DFT (r2SCAN) run on 3C-SiC (F-43m), B on Si's site next to a vacancy of Si, in its lowest form at each charge (remark: the spin is unsure; the pair may not be bound; not checked against measurements) finished: minimum eigenvalue of the elastic dipole tensor P(q = -2), electron chemical potential at the VBM (positive for a defect that expands the host) = -7.3 eV, middle eigenvalue of the elastic dipole tensor, charge state -2, EF at the valence band maximum (positive for lattice expansion) = -5.4 eV, largest principal value of the elastic dipole tensor in charge state -2 with the Fermi level at the VBM (positive for lattice expansion) = -1.5 eV